Calculated properties

PBEsol ΔSCF on r²SCAN+rVV10 geometries run on bare Cu(111), C atom (bonded to O and 2 C; one of 2 alike) of intact adsorbed 2,2,6,6-tetramethyl-3,5-heptanedione (enol), coverage 0.67 per nm² (remark: not checked against measurements) finished: core-level C 1s binding-energy shift (relative to C bonded to O and 2 C in gaseous Hthd, a mean over 2 such atoms, after adding the adsorbate-free surface's work function) = -1.51 eV
PBEsol ΔSCF on r²SCAN+rVV10 geometries run on pristine β-Si3N4(0001), C atom (in C4H10AlO; bonded to 3 H and Al) of the adsorbed product of the step AlMe2(OiPr) → AlMe(OiPr)* + Me*, at a coverage of 0.67/nm² (remark: not checked against measurements; the surface is metastable, as it has a lower form; the product may have lower forms) finished: C 1s core-electron binding energy shift (ΔCEBE) relative to C attached to 3 H and Al in an isolated (CH3)2AlOCH(CH3)2 molecule = -0.69 eV
r²SCAN ΔSCF on r²SCAN+rVV10 geometries run on amorphous HfO2 with 6.7 F per nm², C atom (bonded to 3 H and N; one of 2 alike) of intact adsorbed HNMe2, coverage 0.84 per nm² (remark: not checked against measurements; one small patch, and a learned potential made the glass; the surface is metastable, as it has a lower form; a bond of the surface opens) finished: C 1s CLS referenced to C bonded to 3 H and N in free HNMe2 molecule = 0.12 eV, initial-state part of the C 1s shift (relative to C bonded to 3 H and N in gaseous HNMe2) = 1.21 eV, final-state (screening) part of the C 1s shift (relative to C bonded to 3 H and N in gaseous HNMe2) = -1.09 eV
HSE06 ΔSCF on r²SCAN+rVV10 geometries run on silanol-terminated SiO2 (α-cristobalite, (101) face) with 4.9 single ≡Si–OH sites per nm², C atom (in C3MnO3; bonded to O and Mn; one of 3 alike) of the adsorbed product of the step O-H* + Mn(MeCp)(CO)3 → O-Mn(CO)3* + MeCpH, at a coverage of 0.61/nm² (remark: not checked against measurements; the product may have lower forms; less sure, as electrons probably drifted into a level that the hole pulls down) finished: core-level C 1s binding-energy shift (relative to C bonded to O and Mn in gaseous Mn(MeCp)(CO)3) = 0.33 eV
HSE06 ΔSCF on r²SCAN+rVV10 geometries run on unpassivated silicon (100) in the p(2×2) tilted-dimer structure, C atom (in C5H5; bonded to H and 2 C; C-C 1.42 Å) of the adsorbed product of the step MgCp2 → Mg(C5H5)* + C5H5*, at a coverage of 0.85/nm² (remark: not checked against measurements; the product may have lower forms; less sure, as electrons probably drifted into a level that the hole pulls down) finished: ΔBE(C 1s) vs. C bonded to H, 2 C and Mg in MgCp2(g) = -0.42 eV
r²SCAN ΔSCF on r²SCAN+rVV10 geometries run on hydroxylated α-Al2O3(0001) termination with 15.3 μ-OH/nm², C atom (in a molecule with no bond to the surface; bonded to 2 H and 2 C; one of 2 alike) of intact adsorbed BuNH2, at a coverage of 0.73/nm² (remark: not checked against measurements) finished: core-level C 1s binding-energy shift (relative to C bonded to 2 H and 2 C in gaseous BuNH2, a mean over 2 such atoms) = -0.93 eV, initial-state part of the C 1s shift (relative to C bonded to 2 H and 2 C in gaseous BuNH2, a mean over 2 such atoms) = -0.07 eV, final-state (screening) part of the C 1s shift (relative to C bonded to 2 H and 2 C in gaseous BuNH2, a mean over 2 such atoms) = -0.86 eV
HSE06 ΔSCF run on SiO2/4H-SiC (polar faces), C atom (bonded to 1 C at 1.56 Å and 3 Si at 1.91 to 1.94 Å; 1.7 Å from the defect's centre; 6.3 Å into the 4H-SiC from the interface at the Si face (0001) of 4H-SiC) at a Si vacancy (charge +1; spin moment 1 μB; 5.8 Å into the 4H-SiC from the interface at the Si face (0001) of 4H-SiC) in a stack (remark: atoms' shifts narrowly missed their lab check; one small model of the interface; the mean of any spin-split line; atoms move off their sites) finished: XPS binding-energy shift of C 1s from the same atom's defect-free value = 1.08 eV
HSE06 ΔSCF on r²SCAN+rVV10 geometries run on hydroxyl-terminated beta-Ga2O3 (010) surface carrying 5.8 OH/nm² at terminal sites and 5.8 OH/nm² at bridging sites, C atom (bonded to 3 H and O) of intact adsorbed MeOH, at a coverage of 0.73/nm² (remark: not checked against measurements) finished: binding-energy shift of the C 1s XPS peak relative to C attached to 3 H and one O in gaseous methyl alcohol = -0.52 eV